Relaxed structures from a DFT study of interstitial Cl in a stack of monoclinic HfO2(001) between Ti3AlC(001) electrodes

They can include metastable forms and reference structures, such as a clean host or a free molecule. Learned potentials proposed many of the starting structures, and made any amorphous part.

A periodic cell (Al24C16ClHf60O120Ti56, net moment 0.4 μB), relaxed in r2SCAN:
277
Lattice="11.465 0 0 0.1213 11.555 0 -0.1703 -0.0264 27.0617" pbc="T T T"
Al 10.987 0.006 0.042
Ti 2.573 6.044 0.027
Al 8.36 8.809 0.004
Al 8.269 3.064 0.205
Al 5.418 5.768 0.192
Al 2.52 8.789 0.161
Ti 3.88 1.547 1.834
Ti 1.054 1.555 1.818
Ti 6.847 10.191 1.806
C 2.439 0.091 1.944
Ti 1.085 4.399 1.872
Ti 9.707 7.281 1.911
C 8.186 0.078 1.986
Ti 6.729 1.493 1.986
Ti 9.651 1.51 2.024
C 11.088 2.964 2.038
Ti 3.899 4.379 2.018
C 8.26 5.854 2.029
Ti 1.053 7.252 2.026
Ti 6.881 7.335 1.968
C 5.407 8.735 1.964
C 11.149 8.742 2.005
Ti 4.014 10.21 1.985
Ti 9.697 10.164 1.967
C 5.351 2.97 2.055
Ti 9.717 4.449 2.096
C 2.515 5.853 2.092
Ti 3.979 7.278 2.101
Ti 1.108 10.207 2.053
Ti 6.807 4.423 2.201
Ti 8.095 -0.005 4.049
Al 5.301 0.066 4.08
Al 11.059 0.101 4.07
Ti 2.504 0.185 4.054
Ti 5.248 2.865 4.126
Al 8.241 2.936 4.128
Al 2.471 2.961 4.109
Ti 11.188 3.011 4.136
Al 5.367 5.858 4.138
Ti 8.331 5.912 4.148
Ti 11.085 8.645 4.106
Al 2.548 8.736 4.094
Al 8.269 8.723 4.073
Ti 5.482 8.819 4.073
Ti 2.425 5.758 4.165
Al 11.122 5.832 4.161
Ti 1.113 10.189 6.044
C 8.181 0.043 6.106
Ti 9.647 1.472 6.148
Ti 6.787 4.393 6.137
Ti 9.701 10.118 6.078
C 2.444 0.077 6.153
Ti 6.71 1.432 6.202
C 5.348 2.94 6.201
C 11.065 2.956 6.231
Ti 3.89 4.375 6.23
Ti 3.945 7.301 6.156
Ti 6.855 7.312 6.205
C 5.393 8.73 6.157
C 11.139 8.724 6.233
Ti 4.026 10.229 6.204
Ti 1.091 1.581 6.274
Ti 9.662 4.405 6.316
C 2.509 5.849 6.283
C 8.232 5.841 6.258
Ti 1.06 7.266 6.286
Ti 9.713 7.255 6.343
Ti 6.85 10.155 6.278
Ti 3.897 1.507 6.365
Ti 1.055 4.41 6.454
Al 11.054 0.002 8.036
Al 2.501 8.869 8.044
Al 8.183 2.821 8.079
Al 5.351 5.832 8.115
Ti 8.488 11.411 8.145
Ti 5.386 8.563 8.241
Al 8.319 8.713 8.221
Al 5.307 0.036 8.289
Al 2.624 3.072 8.305
Ti 5.46 3.133 8.264
Al 11.068 5.834 8.255
Ti 2.395 11.542 8.277
Ti 11.087 2.723 8.367
Ti 8.122 5.675 8.417
Ti 2.598 6.156 8.434
Ti 11.199 8.966 8.373
O 6.947 2.909 9.464
O 2.437 0.715 10.035
O 3.524 3.234 9.977
O 10.708 5.906 10.043
O 5.775 8.342 10.136
O 5.116 -0.008 10.241
Cl 7.996 0.601 10.282
O 0.199 2.327 10.33
O 10.966 8.82 10.429
O 2.557 6.778 10.471
O 7.836 5.047 10.58
Hf 6.487 6.519 10.878
Hf 1.84 8.611 10.904
Hf 4.031 1.599 11.041
Hf 11.016 4.086 11.002
Hf 9.349 10.159 11.05
Hf 3.235 4.998 11.217
Hf 0.828 0.627 11.259
Hf 7.668 3.031 11.324
Hf 5.541 9.881 11.347
Hf 10.2 7.214 11.446
O 8.213 7.535 11.541
O 3.554 9.441 11.644
O 10.346 0.056 11.761
O 5.757 2.479 11.763
O 1.282 4.678 11.753
O 5.128 5.448 12.064
O 9.627 3.195 12.214
O 7.496 10.117 12.213
O 2.737 0.799 12.448
O 0.601 7.628 12.405
O 1.289 10.191 12.475
O 3.499 3.24 12.605
O 10.468 5.573 12.664
O 5.915 7.916 12.65
O 8.039 1.275 12.831
O 9.778 8.867 12.861
O 0.465 1.702 13.023
O 7.328 4.042 13.126
O 5.163 10.912 13.125
O 2.917 6.097 13.152
Hf 9.934 1.261 13.52
Hf 5.351 3.568 13.529
Hf 7.748 8.289 13.519
Hf 3.146 10.493 13.515
Hf 0.941 5.848 13.586
Hf 6.838 0.06 13.927
Hf 9.105 4.58 13.946
Hf 4.593 6.902 13.915
Hf 0.068 9.218 13.936
Hf 2.219 2.245 13.984
O 8.28 6.468 14.257
O 3.626 8.67 14.291
O 5.821 1.793 14.355
O 1.3 4.027 14.364
O 10.615 11.037 14.361
O 10.006 2.895 14.883
O 5.469 5.221 14.872
O 7.82 9.864 14.872
O 3.126 0.54 14.973
O 0.947 7.497 14.953
O 3.892 3.153 15.204
O 10.84 5.444 15.216
O 6.296 7.791 15.204
O 1.692 10.061 15.163
O 8.509 0.8 15.251
O 10.363 8.826 15.652
O 1.15 1.92 15.787
O 8.087 4.302 15.752
O 3.587 6.613 15.814
O 5.921 11.247 15.797
Hf 7.158 6.106 16.14
Hf 9.515 10.682 16.146
Hf 4.799 1.451 16.167
Hf 0.244 3.756 16.166
Hf 2.608 8.369 16.164
Hf 1.66 0.123 16.597
Hf 8.554 2.464 16.556
Hf 3.993 4.771 16.572
Hf 10.905 7.073 16.567
Hf 6.337 9.421 16.56
O 6.549 2.183 16.928
O 1.983 4.5 16.921
O 4.333 9.14 16.912
O 8.896 6.743 16.969
O 11.248 11.314 16.979
O 10.436 2.726 17.499
O 5.897 5.062 17.521
O 1.334 7.346 17.547
O 8.234 9.667 17.525
O 3.551 0.412 17.567
O 8.852 0.58 17.803
O 4.271 2.88 17.792
O 11.188 5.204 17.824
O 6.631 7.515 17.811
O 2.074 9.803 17.834
O 1.282 1.131 18.415
O 8.18 3.516 18.371
O 10.528 8.151 18.36
O 5.967 10.372 18.428
O 3.636 5.714 18.454
Hf 10.735 0.842 18.765
Hf 6.175 3.173 18.75
Hf 1.623 5.464 18.784
Hf 8.52 7.802 18.786
Hf 3.968 10.092 18.798
Hf 3.025 1.833 19.198
Hf 9.9 4.197 19.178
Hf 5.374 6.49 19.202
Hf 0.794 8.774 19.211
Hf 7.71 11.105 19.189
O 6.653 1.36 19.547
O 2.016 3.596 19.515
O 4.366 8.25 19.545
O 11.385 10.605 19.634
O 9.073 6.051 19.682
O 10.782 2.512 20.056
O 1.687 7.095 20.144
O 3.915 0.149 20.159
O 6.292 4.792 20.172
O 8.597 9.421 20.161
O 9.274 0.415 20.381
O 4.704 2.751 20.356
O 7.035 7.367 20.418
O 0.154 5.038 20.457
O 2.477 9.654 20.537
O 8.807 3.863 20.962
O 11.158 8.421 21.009
O 6.662 10.815 21.016
O 1.979 1.492 21.084
O 4.381 6.189 21.067
Hf 5.546 1.02 21.346
Hf 1.01 3.312 21.352
Hf 7.933 5.668 21.445
Hf 3.412 7.953 21.441
Hf 10.306 10.294 21.411
Hf 9.25 2.056 21.731
Hf 4.864 4.335 21.8
Hf 0.243 6.65 21.826
Hf 7.117 9.005 21.834
Hf 2.477 11.231 21.925
O 2.81 3.962 22.112
O 7.292 1.645 22.229
O 5.105 8.745 22.203
O 0.525 10.895 22.385
O 11.148 2.273 22.515
O 9.745 5.969 22.502
O 2.114 6.862 22.672
O 4.252 0.036 22.784
O 6.691 4.643 22.831
O 9.079 9.224 22.765
O 9.569 0.231 22.946
O 5.036 2.462 22.895
O 7.437 7.199 22.973
O 0.544 4.725 23.137
O 2.855 9.338 23.281
O 8.865 3.144 23.577
O 11.331 7.773 23.608
O 4.439 5.308 23.672
O 6.79 10.071 23.677
O 1.943 0.702 23.871
Hf 2.488 4.873 23.928
Hf -0.061 0.845 23.979
Hf 6.979 2.542 24.091
Hf 9.325 7.375 24.055
Hf 4.809 9.781 24.109
Hf 3.774 1.577 24.318
Hf 10.303 4.31 24.289
Hf 6.147 6.164 24.422
Hf 8.659 10.665 24.375
Hf 1.623 8.146 24.492
O 7.625 0.807 24.946
O 5.328 7.966 24.856
O 11.125 2.597 25.049
O 2.648 3.194 25.011
O 8.2 5.929 24.987
O 2.246 6.396 25.169
O 5.356 2.334 25.303
O 10.58 11.205 25.301
O 9.044 8.846 25.418
O 4.278 11.435 25.404
Al 2.388 3.011 26.936
Ti 7.971 5.646 26.948
Al 10.878 5.795 26.939
Ti 5.153 8.464 26.885
Ti 2.507 11.41 26.909
Ti 7.887 0.351 26.965
Ti 10.856 2.999 26.951
Ti 5.436 3.077 27.043
Ti 11.01 8.694 26.965
Al 5.076 -0.018 27.056

A periodic cell (Al24C16ClHf60O120Ti56, net moment 0.2 μB), relaxed in r2SCAN:
277
Lattice="11.465 0 0 0.1213 11.555 0 -0.1703 -0.0264 27.0617" pbc="T T T"
Al 11.017 0.033 0.04
Ti 2.613 6.065 0.025
Al 8.383 8.83 0.005
Al 8.299 3.081 0.206
Al 5.455 5.785 0.196
Al 2.558 8.809 0.158
Ti 1.097 1.585 1.811
Ti 3.926 1.562 1.843
Ti 6.88 10.222 1.814
C 2.474 0.115 1.946
Ti 1.115 4.428 1.867
Ti 9.746 7.301 1.906
C 8.22 0.102 2.007
Ti 6.772 1.523 1.996
Ti 9.691 1.527 2.027
C 11.123 2.988 2.031
Ti 3.93 4.39 2.008
C 8.295 5.878 2.032
Ti 1.101 7.284 2.024
Ti 6.927 7.367 1.963
C 5.444 8.759 1.963
C 11.186 8.766 1.977
Ti 1.135 10.239 2.044
Ti 4.045 10.229 1.991
Ti 9.724 10.182 1.953
C 5.388 2.99 2.074
Ti 9.742 4.464 2.109
C 2.554 5.874 2.088
Ti 4.028 7.291 2.105
Ti 6.836 4.45 2.204
Ti 8.139 0.021 4.08
Al 5.346 0.102 4.089
Al 11.089 0.123 4.064
Ti 2.539 0.217 4.056
Al 2.519 2.98 4.114
Al 8.265 2.959 4.134
Ti 11.243 3.022 4.125
Al 5.41 5.872 4.139
Al 11.168 5.863 4.131
Ti 11.112 8.698 4.069
Al 2.593 8.761 4.082
Ti 5.539 8.849 4.067
Al 8.317 8.763 4.09
Ti 5.287 2.9 4.154
Ti 2.482 5.76 4.159
Ti 8.351 5.951 4.155
Ti 1.154 10.228 6.026
Ti 9.695 1.51 6.138
Ti 4.018 7.307 6.123
C 5.451 8.766 6.145
Ti 9.743 10.177 6.15
C 2.493 0.103 6.162
C 8.224 0.085 6.151
C 5.396 2.973 6.249
C 11.12 2.982 6.227
Ti 6.83 4.426 6.164
Ti 9.73 4.442 6.217
Ti 1.121 7.298 6.234
Ti 6.906 7.338 6.201
C 11.187 8.758 6.158
Ti 4.065 10.247 6.178
Ti 6.76 1.489 6.267
Ti 1.128 1.594 6.279
Ti 3.917 4.38 6.266
C 2.555 5.877 6.27
C 8.283 5.866 6.3
Ti 9.79 7.26 6.301
Ti 6.851 10.25 6.333
Ti 3.951 1.519 6.384
Ti 1.089 4.447 6.439
Al 8.37 8.742 7.942
Al 8.293 2.932 8.025
Al 2.614 8.861 8
Al 11.05 0.003 8.078
Al 5.415 5.862 8.094
Ti 5.413 8.588 8.232
Ti 8.289 0.236 8.258
Al 2.58 3.053 8.278
Ti 5.322 3.178 8.335
Al 11.065 5.865 8.271
Ti 11.406 8.899 8.274
Ti 2.397 11.522 8.278
Al 5.323 0.066 8.354
Ti 11.113 2.744 8.367
Ti 2.687 6.141 8.417
Ti 8.261 5.505 8.471
O 3.559 3.203 9.906
O 2.47 0.693 10.031
O 10.237 5.849 9.971
O 8.039 1.245 10.053
O 5.816 8.349 10.128
O 11.377 8.349 10.16
Cl 8.713 9.005 10.153
O 0.233 2.373 10.34
O 5.328 11.499 10.336
O 7.494 4.875 10.443
O 2.613 6.741 10.454
Hf 6.385 6.493 10.916
Hf 1.83 8.525 10.856
Hf 4.047 1.563 11.021
Hf 10.952 4.132 10.953
Hf 7.737 3.003 11.132
Hf 8.685 11.25 11.129
Hf 0.832 0.628 11.239
Hf 3.201 4.941 11.202
Hf 10.179 7.328 11.448
Hf 5.428 9.793 11.437
O 5.8 2.571 11.509
O 10.336 0.172 11.732
O 1.232 4.716 11.696
O 3.486 9.436 11.689
O 8.115 7.017 11.833
O 5.078 5.418 12.099
O 9.601 3.16 12.164
O 7.333 10.144 12.339
O 2.719 0.786 12.441
O 0.588 7.639 12.441
O 1.206 10.205 12.468
O 3.526 3.186 12.555
O 10.446 5.58 12.624
O 8.046 1.041 12.673
O 5.831 7.904 12.655
O 9.71 8.655 13.023
O 0.461 1.669 13.056
O 7.365 3.943 13.072
O 2.873 6.065 13.147
O 5.066 10.877 13.205
Hf 9.956 1.27 13.542
Hf 5.395 3.57 13.459
Hf 7.717 8.179 13.549
Hf 3.051 10.483 13.532
Hf 0.89 5.846 13.58
Hf 9.082 4.589 13.922
Hf 4.527 6.872 13.935
Hf 11.469 9.191 13.926
Hf 2.221 2.239 13.98
Hf 6.878 11.527 13.983
O 5.793 1.764 14.269
O 1.279 4.014 14.336
O 3.557 8.643 14.295
O 10.544 11.019 14.33
O 8.259 6.422 14.392
O 5.447 5.177 14.848
O 9.991 2.906 14.859
O 7.786 9.816 14.926
O 3.09 0.532 14.982
O 0.909 7.481 14.969
O 8.463 0.821 15.202
O 3.88 3.135 15.178
O 10.82 5.436 15.208
O 6.254 7.749 15.216
O 1.644 10.056 15.174
O 8.054 4.268 15.739
O 10.377 8.853 15.727
O 1.135 1.921 15.784
O 3.562 6.593 15.823
O 5.894 11.235 15.829
Hf 4.766 1.448 16.15
Hf 9.471 10.677 16.143
Hf 0.227 3.751 16.153
Hf 7.144 6.075 16.168
Hf 2.57 8.361 16.164
Hf 8.524 2.457 16.545
Hf 1.631 0.119 16.597
Hf 3.971 4.744 16.561
Hf 10.881 7.065 16.579
Hf 6.316 9.381 16.583
O 6.514 2.181 16.904
O 1.964 4.489 16.912
O 4.304 9.125 16.913
O 8.877 6.716 17.009
O 11.211 11.343 16.954
O 10.41 2.72 17.483
O 5.865 5.039 17.527
O 8.217 9.653 17.549
O 3.535 0.409 17.564
O 1.312 7.335 17.557
O 8.814 0.57 17.785
O 4.243 2.868 17.779
O 11.172 5.19 17.821
O 6.608 7.504 17.823
O 2.046 9.799 17.834
O 1.259 1.119 18.419
O 8.155 3.506 18.366
O 10.511 8.122 18.389
O 5.945 10.348 18.439
O 3.616 5.699 18.453
Hf 6.15 3.164 18.743
Hf 10.708 0.839 18.753
Hf 1.604 5.457 18.782
Hf 8.503 7.791 18.805
Hf 3.944 10.083 18.796
Hf 3.005 1.823 19.196
Hf 9.878 4.19 19.172
Hf 5.346 6.477 19.207
Hf 0.776 8.766 19.216
Hf 7.689 11.092 19.191
O 6.628 1.348 19.534
O 1.999 3.588 19.511
O 4.344 8.241 19.547
O 11.356 10.598 19.621
O 9.06 6.04 19.697
O 10.764 2.508 20.046
O 1.672 7.086 20.148
O 3.898 0.141 20.159
O 6.275 4.782 20.174
O 8.582 9.415 20.176
O 9.253 0.413 20.371
O 4.685 2.746 20.351
O 7.019 7.358 20.426
O 0.139 5.032 20.456
O 2.46 9.65 20.539
O 8.789 3.855 20.959
O 11.152 8.424 21.021
O 6.646 10.811 21.019
O 1.969 1.49 21.084
O 4.366 6.184 21.071
Hf 5.532 1.015 21.342
Hf 0.999 3.311 21.349
Hf 7.922 5.662 21.45
Hf 3.399 7.952 21.444
Hf 10.294 10.294 21.409
Hf 9.24 2.051 21.726
Hf 4.853 4.33 21.802
Hf 0.235 6.645 21.826
Hf 7.106 9.001 21.84
Hf 2.469 11.231 21.926
O 2.799 3.961 22.113
O 7.281 1.641 22.225
O 5.093 8.742 22.207
O 0.516 10.902 22.382
O 11.138 2.27 22.506
O 9.735 5.965 22.506
O 2.105 6.859 22.675
O 4.244 0.035 22.786
O 6.682 4.636 22.837
O 9.071 9.225 22.768
O 9.561 0.231 22.943
O 5.029 2.46 22.891
O 7.43 7.198 22.979
O 0.532 4.727 23.138
O 2.845 9.34 23.284
O 8.86 3.142 23.573
O 11.326 7.768 23.609
O 4.433 5.308 23.673
O 6.782 10.076 23.679
O 1.94 0.709 23.872
Hf 2.478 4.877 23.927
Hf -0.065 0.853 23.976
Hf 6.975 2.542 24.084
Hf 9.321 7.382 24.052
Hf 4.801 9.782 24.113
Hf 3.774 1.584 24.32
Hf 10.286 4.321 24.292
Hf 6.144 6.162 24.425
Hf 8.65 10.671 24.373
Hf 1.617 8.147 24.496
O 5.336 7.969 24.858
O 7.624 0.814 24.953
O 11.125 2.611 25.043
O 2.652 3.202 25.014
O 8.21 5.923 24.98
O 2.257 6.402 25.17
O 5.356 2.356 25.304
O 10.569 11.229 25.307
O 9.052 8.856 25.413
O 4.291 11.448 25.409
Al 2.417 3.027 26.938
Ti 10.881 3.021 26.949
Ti 8.005 5.663 26.95
Al 10.907 5.816 26.937
Ti 5.184 8.481 26.886
Ti 11.038 8.725 26.947
Ti 2.538 11.428 26.91
Ti 7.922 0.365 26.973
Ti 5.465 3.09 27.049
Al 5.108 0.002 27.057

A periodic cell (Al24C16ClHf60O120Ti56, net moment 0.5 μB), relaxed in r2SCAN:
277
Lattice="11.465 0 0 0.1213 11.555 0 -0.1703 -0.0264 27.0617" pbc="T T T"
Al 5.243 0.044 0.01
Ti 2.565 6.08 0.041
Al 8.354 8.851 0.007
Al 10.98 0.044 0.053
Al 8.263 3.101 0.221
Al 5.404 5.803 0.209
Al 2.515 8.819 0.172
Ti 1.032 1.581 1.834
Ti 3.858 1.603 1.843
Ti 6.857 10.214 1.823
Ti 1.096 4.417 1.872
Ti 9.676 7.342 1.915
C 2.429 0.13 1.959
C 8.176 0.118 2.021
Ti 6.703 1.516 2.001
Ti 3.901 4.427 2.034
Ti 1.02 7.269 2.038
Ti 6.859 7.365 1.987
C 5.396 8.774 1.978
C 11.139 8.782 2.008
Ti 9.701 10.219 1.973
Ti 4.023 10.268 2.001
Ti 9.626 1.566 2.055
C 5.343 3.009 2.08
C 11.078 3.005 2.056
Ti 9.726 4.509 2.115
C 2.504 5.89 2.113
C 8.25 5.896 2.061
Ti 3.952 7.332 2.134
Ti 1.113 10.229 2.064
Ti 6.811 4.448 2.226
Ti 8.08 0.036 4.096
Al 5.3 0.117 4.096
Al 11.041 0.136 4.079
Ti 2.496 0.23 4.067
Al 2.47 2.998 4.133
Al 8.226 2.988 4.14
Ti 11.042 8.696 4.109
Al 2.529 8.779 4.094
Al 8.261 8.79 4.103
Ti 5.492 8.877 4.085
Ti 5.243 2.907 4.161
Ti 11.194 3.069 4.155
Ti 2.404 5.776 4.189
Al 5.365 5.902 4.151
Al 11.106 5.892 4.164
Ti 8.321 5.995 4.183
Ti 1.118 10.201 6.045
Ti 9.596 1.575 6.117
Ti 6.826 4.415 6.135
Ti 3.908 7.385 6.104
C 2.436 0.098 6.17
C 8.17 0.109 6.182
Ti 1.007 1.528 6.24
Ti 3.955 4.458 6.244
Ti 6.816 7.345 6.236
C 5.396 8.791 6.166
C 11.124 8.781 6.215
Ti 9.702 10.221 6.16
Ti 4.06 10.312 6.185
Ti 6.66 1.448 6.258
C 5.361 2.988 6.263
C 11.081 3.002 6.268
Ti 9.736 4.535 6.279
C 2.507 5.883 6.31
C 8.222 5.901 6.319
Ti 0.993 7.257 6.28
Ti 3.835 1.608 6.355
Ti 9.587 7.431 6.378
Ti 6.891 10.172 6.365
Ti 1.131 4.373 6.502
Al 8.196 2.933 8.023
Al 2.544 8.898 7.998
Al 10.994 0.046 8.071
Al 5.361 5.905 8.084
Al 10.904 6.08 8.221
Ti 5.339 8.608 8.245
Al 5.249 0.076 8.3
Ti 8.241 0.206 8.297
Ti 5.369 3.26 8.339
Ti 11.282 8.995 8.349
Ti 2.322 11.475 8.269
Ti 10.908 2.707 8.374
Ti 2.677 6.322 8.41
Al 8.376 8.949 8.434
Al 2.754 2.521 8.507
Ti 8.114 5.547 8.468
Cl 1.385 4.325 9.02
O 2.436 1.188 9.858
O 3.88 3.258 9.915
O 10.564 5.839 10.011
O 5.759 8.285 10.123
O 8.026 0.908 10.184
O 11.282 8.629 10.281
O 5.193 11.478 10.251
O 0.044 2.277 10.365
O 7.564 4.804 10.459
O 2.581 6.74 10.485
Hf 6.444 6.455 10.868
Hf 1.828 8.591 10.861
Hf 10.981 4.085 11.039
Hf 4.127 1.573 11.065
Hf 7.79 2.834 11.098
Hf 8.868 10.906 11.09
Hf 0.864 0.605 11.166
Hf 3.247 4.985 11.251
Hf 10.187 7.347 11.359
Hf 5.456 9.786 11.364
O 5.887 2.43 11.605
O 10.44 0.061 11.733
O 8.164 7.202 11.65
O 3.532 9.375 11.703
O 1.287 4.613 11.804
O 5.126 5.375 12.078
O 9.606 3.1 12.193
O 7.368 10.036 12.227
O 2.737 0.72 12.335
O 0.592 7.593 12.412
O 1.271 10.149 12.497
O 3.577 3.153 12.559
O 10.437 5.565 12.613
O 5.876 7.859 12.643
O 8.158 0.879 12.669
O 9.735 8.752 12.901
O 0.508 1.662 13.021
O 7.401 3.894 13.044
O 2.915 6.05 13.137
O 5.123 10.896 13.125
Hf 10.004 1.215 13.524
Hf 5.453 3.54 13.472
Hf 7.751 8.184 13.495
Hf 3.102 10.454 13.518
Hf 0.903 5.823 13.575
Hf 9.099 4.539 13.906
Hf 4.577 6.864 13.93
Hf 0.037 9.161 13.899
Hf 6.927 11.507 13.936
Hf 2.235 2.22 13.952
O 5.869 1.744 14.291
O 8.262 6.395 14.3
O 3.623 8.637 14.306
O 10.616 10.996 14.349
O 1.338 4.003 14.369
O 5.488 5.166 14.838
O 3.12 0.524 14.93
O 10.026 2.869 14.856
O 7.817 9.803 14.867
O 0.945 7.467 14.953
O 8.504 0.789 15.21
O 3.93 3.112 15.175
O 10.853 5.414 15.196
O 6.29 7.737 15.204
O 1.688 10.029 15.174
O 8.08 4.248 15.723
O 10.373 8.807 15.675
O 1.16 1.892 15.765
O 3.589 6.569 15.812
O 5.912 11.201 15.79
Hf 4.806 1.425 16.137
Hf 7.17 6.058 16.14
Hf 9.509 10.653 16.131
Hf 0.257 3.727 16.151
Hf 2.602 8.341 16.162
Hf 8.558 2.431 16.537
Hf 1.656 0.098 16.578
Hf 3.995 4.724 16.554
Hf 10.908 7.046 16.564
Hf 6.338 9.368 16.561
O 6.547 2.149 16.91
O 1.992 4.459 16.924
O 4.334 9.098 16.918
O 8.901 6.7 16.979
O 11.241 11.301 16.964
O 3.553 0.389 17.537
O 10.437 2.697 17.483
O 5.892 5.026 17.51
O 1.335 7.316 17.547
O 8.235 9.637 17.521
O 8.847 0.551 17.787
O 4.274 2.847 17.776
O 11.194 5.173 17.816
O 6.634 7.485 17.811
O 2.074 9.778 17.835
O 1.283 1.107 18.403
O 8.181 3.495 18.355
O 3.64 5.687 18.446
O 10.531 8.118 18.366
O 5.969 10.346 18.42
Hf 6.176 3.151 18.738
Hf 10.734 0.823 18.753
Hf 1.626 5.444 18.779
Hf 8.523 7.778 18.788
Hf 3.969 10.071 18.789
Hf 3.024 1.811 19.184
Hf 9.899 4.177 19.17
Hf 5.368 6.468 19.197
Hf 0.793 8.754 19.211
Hf 7.708 11.082 19.182
O 6.656 1.342 19.539
O 2.023 3.577 19.514
O 4.369 8.233 19.547
O 11.381 10.587 19.628
O 9.077 6.03 19.686
O 10.783 2.494 20.049
O 3.918 0.136 20.144
O 1.688 7.078 20.145
O 6.292 4.774 20.166
O 8.598 9.404 20.16
O 4.706 2.736 20.348
O 9.272 0.401 20.375
O 7.038 7.35 20.418
O 0.157 5.022 20.456
O 2.479 9.641 20.539
O 8.804 3.847 20.956
O 11.16 8.41 21.016
O 6.66 10.802 21.01
O 1.976 1.475 21.075
O 4.38 6.174 21.064
Hf 5.548 1.008 21.339
Hf 1.018 3.3 21.347
Hf 7.933 5.655 21.447
Hf 3.416 7.943 21.442
Hf 10.305 10.282 21.41
Hf 9.249 2.043 21.726
Hf 4.866 4.322 21.797
Hf 0.243 6.637 21.83
Hf 7.117 8.993 21.835
Hf 2.476 11.221 21.925
O 2.815 3.944 22.118
O 7.292 1.636 22.23
O 5.104 8.736 22.209
O 0.523 10.89 22.388
O 11.143 2.282 22.522
O 9.74 5.957 22.513
O 2.115 6.86 22.676
O 4.249 0.034 22.78
O 6.689 4.636 22.837
O 9.077 9.222 22.769
O 9.57 0.228 22.947
O 5.042 2.453 22.89
O 7.434 7.194 22.97
O 0.554 4.724 23.13
O 2.854 9.34 23.289
O 8.865 3.142 23.578
O 11.329 7.758 23.617
O 4.437 5.31 23.667
O 6.789 10.075 23.676
O 1.944 0.71 23.869
Hf 2.492 4.881 23.929
Hf -0.06 0.843 23.978
Hf 6.978 2.544 24.089
Hf 9.318 7.369 24.066
Hf 4.806 9.795 24.111
Hf 3.775 1.591 24.319
Hf 10.326 4.285 24.277
Hf 6.129 6.184 24.43
Hf 8.652 10.671 24.38
Hf 1.62 8.15 24.499
O 5.322 7.984 24.869
O 7.615 0.813 24.958
O 2.643 3.203 25.017
O 8.147 5.992 25.029
O 11.137 2.589 25.064
O 2.236 6.397 25.177
O 5.348 2.385 25.302
O 10.574 11.227 25.314
O 9.053 8.861 25.422
O 4.296 11.461 25.407
Al 2.381 3.04 26.941
Al 10.86 5.818 26.941
Ti 5.14 8.499 26.901
Ti 2.497 11.444 26.927
Ti 7.886 0.378 26.984
Ti 10.85 3.02 26.965
Ti 7.951 5.69 26.979
Ti 11 8.733 26.965
Ti 5.425 3.106 27.056
